Computed values

ordered AlP0.75As0.25 (#156), Sb incorporated on the As sublattice, 1 in every 4 substituted / rMS-RPBEl / energy of substitution: 1.25 eV